{"formula": "Y3Rh4Zn", "sg": "R-3m, no. 166", "xc": "DFT-r2SCAN", "Y 4d electron count per atom (filled states)": 2.1, "DOS-weighted average of E − EF over occupied Y 4d states [eV]": -2.67, "Rh 4d electron count per atom (filled states)": 8.5, "DOS-weighted average of E − EF over occupied Rh 4d states [eV]": -2.37, "Zn 3d electron count per atom (filled states)": 10, "DOS-weighted average of E − EF over occupied Zn 3d states [eV]": -7.02}
{"formula": "YMg3Ni8", "sg": "R3m, no. 160", "xc": "DFT-r2SCAN", "Y 4d projected DOS at the Fermi level (states/eV per Y atom)": 0.77, "Ni 3d projected DOS at the Fermi level (states/eV per Ni atom)": 1.16}
{"formula": "Nd2Co2SiC", "sg": "Immm, no. 71", "xc": "DFT-r2SCAN", "remark": "metallic, and in good metals electrons carry most of the heat", "Pugh's ratio B/G": 2.71, "speed of longitudinal sound waves [km/s]": 4.81, "shear wave velocity [km/s]": 2.39, "average sound velocity [km/s]": 2.68, "T_Debye [K]": 306, "minimum phonon thermal conductivity [W/(m K)]": 0.78}
{"formula": "KAgPaSe3", "sg": "Cmcm", "xc": "r²SCAN+rVV10 shifted to the HSE06 gap", "computed optical absorption onset relative to Eg [eV]": 0.13, "photon energy hν at the 10 per micron onset of direct absorption [eV]": 4.12, "α at 589 nm (direct transitions only) [per μm]": 0.00, "ideal solar conversion efficiency of a 0.5 micron thick PV cell without phonon-assisted absorption [%]": 9.9}
{"formula": "Sr2CoO2Br2", "sg": "I4/mmm, no. 139", "xc": "r²SCAN+U+rVV10", "shear elastic modulus [GPa]": 34.8, "Young's modulus E [GPa]": 85.3, "transverse contraction ratio": 0.22, "theoretical density [g/cm3]": 5.22, "incompressibility K [GPa]": 38.6, "Ranganathan–Ostoja-Starzewski anisotropy index": 2.2}
{"formula": "Bi2(SeO4)(TeO3)2", "sg": "C2/c, no. 15", "xc": "DFT-r2SCAN", "hole eff. mass (17° from a) [m0]": 4.1, "hole eff. mass (17° from ab-plane normal) [m0]": 9.8, "hole effective mass along [010] [m0]": 12}
{"formula": "LiRu2O4", "sg": "Pnma, no. 62", "xc": "DFT-r2SCAN", "Ru 4d electron count per atom (filled states)": 6.2, "DOS-weighted average of E − EF over occupied Ru 4d states [eV]": -3.31, "O 2p electron count per atom (filled states)": 4.9, "DOS-weighted average of E − EF over occupied O 2p states [eV]": -5.25}
{"formula": "Zn2CoBr6", "sg": "Ibam, no. 72", "xc": "r²SCAN+U+rVV10", "mean Bader charge on zinc atoms [e]": 1.03, "mean Bader charge on cobalt atoms [e]": 1.10, "mean Bader charge on bromine atoms [e]": -0.53}
{"formula": "Th6BS5", "sg": "C2/m, no. 12", "xc": "DFT-r2SCAN", "computed VBM–CBM gap [eV]": 0.00}
{"formula": "YZrSi2", "sg": "Amm2", "xc": "DFT-r2SCAN", "electric field gradient Vzz at Y [×10²¹ V/m²]": -0.88, "EFG asymmetry (Y)": 0.79, "electric field gradient Vzz at Zr [×10²¹ V/m²]": -1.38, "EFG asymmetry (Zr)": 0.85, "magnitude of the Zr quadrupole coupling constant [MHz]": 5.86, "highest Zr NQR frequency [MHz]": 1.59}
{"formula": "LiGa(BO3)(OH)·H2O", "sg": "Cc, no. 9", "xc": "r²SCAN+rVV10 shifted to the HSE06 gap", "photon energy hν at the 1 per micron onset of direct absorption [eV]": 6.88, "computed optical absorption onset relative to Eg [eV]": 0.41, "photon energy hν at the 10 per micron onset of direct absorption [eV]": 7.61, "α at 589 nm (direct transitions only) [per μm]": 0.00, "ideal solar conversion efficiency of a 0.5 micron thick PV cell without phonon-assisted absorption [%]": 0.0}
{"formula": "CrRh5Pt6", "sg": "Immm, no. 71", "xc": "DFT-r2SCAN", "mean Bader charge on chromium atoms [e]": 1.15, "mean Bader charge on rhodium atoms [e]": 0.13, "mean Bader charge on platinum atoms [e]": -0.30}
{"formula": "YNi3Co4O12", "sg": "Im-3, no. 204", "xc": "r²SCAN+U", "rate of change of the band gap with pressure [meV/GPa]": 1.5, "computed derivative of the band gap with respect to ln V [eV]": -0.33, "computed direct-gap volume deformation potential aV [eV]": -0.41, "slope of ln(magnetic moment) vs. ln(volume)": 3.35, "incompressibility K [GPa]": 221}
{"formula": "La2Cu3AgAs4", "sg": "P-4m2", "xc": "DFT-r2SCAN", "mean Bader charge on lanthanum atoms [e]": 1.65, "mean Bader charge on copper atoms [e]": 0.06, "mean Bader charge on silver atoms [e]": -0.08, "mean Bader charge on arsenic atoms [e]": -0.85}
{"formula": "Ba3ZnIn", "sg": "P21/c", "xc": "DFT-r2SCAN", "magnetization [T]": 0.012, "spin polarisation at the Fermi level [%]": 13}
{"formula": "AgPdRhF6", "sg": "P42nm, no. 102", "xc": "DFT-r2SCAN", "maximum local spin magnetic moment μ_spin within a sphere [Bohr magnetons]": 1.35, "energy of the lowest competing magnetic order relative to the lowest altermagnetic order [meV per magnetic atom]": -9.2}